Computed values

Formula  Symmetry  Method  Result  expt.
diaspore-type gallium oxyhydroxide  -  r2SCAN  density 5.20 g/cm³; energy above competing phases -13 meV/atom; cohesive energy 4.44 eV/atom  density = 5.23 g/cm³ (orthorhombic, 298 K)
manganese tin iodide (MnSn$_{2}$I$_{6}$)  #12  r2SCAN+U+rVV10  density 5.46 g/cm³; energy above competing phases 12 meV/atom  -
yttrium hafnium nitride (YHf$_{5}$N$_{4}$)  #12  r2SCANh  density 11.89 g/cm³; energy above competing phases 116 meV/atom  -
sodium scandium molybdenum oxide (Na$_{9}$ScMo$_{6}$O$_{24}$)  #148  r2SCAN  density 3.27 g/cm³; energy above competing phases 15 meV/atom; cohesive energy 5.21 eV/atom  -
cesium magnesium fluoride (Cs$_{2}$MgF$_{4}$)  #139  r2SCAN+rVV10  density 4.85 g/cm³; energy above competing phases -4 meV/atom; cohesive energy 4.39 eV/atom  -
ScNb31N32  Pm-3m  PBEsol  density 8.33 g/cm³; energy above competing phases 162 meV/atom; states at Fermi level 0.48 per eV per atom  -
titanium niobium carbide (TiNb$_{4}$C$_{4}$)  #87  r2SCAN  density 7.03 g/cm³; energy above competing phases 16 meV/atom; cohesive energy 7.50 eV/atom; states at Fermi level 0.42 per eV per atom  -
TiNbSbO6  P-1  r2SCAN  density 5.36 g/cm³; energy above competing phases 7 meV/atom; cohesive energy 6.03 eV/atom  -
zirconium tin oxide (Zr$_{3}$SnO$_{8}$)  #3  r2SCAN  density 5.85 g/cm³; energy above competing phases 46 meV/atom; cohesive energy 6.82 eV/atom  -
Ti$_{2}$PSe  #187  r2SCAN  density 5.11 g/cm³; cohesive energy 5.07 eV/atom; states at Fermi level 0.616 per eV per atom  -
La3BiCu2O8  P4mm  r2SCAN  density 7.35 g/cm³; energy above competing phases 39 meV/atom; cohesive energy 5.60 eV/atom; states at Fermi level 0.05 per eV per atom  -
lithium hafnium silicide (LiHf$_{24}$Si$_{15}$)  #44  r2SCAN  density 10.88 g/cm³; energy above competing phases 43 meV/atom; cohesive energy 6.37 eV/atom; states at Fermi level 0.61 per eV per atom  -